Simulation summary

BeZn3TeS3 (space group R3m, No. 160)
functional: HSE
theoretical bandgap energy: 2.51 eV

GdCoGa2 (space group Cmmm, No. 65)
functional: GGA-PBEsol
theoretical bandgap energy: 0.00 eV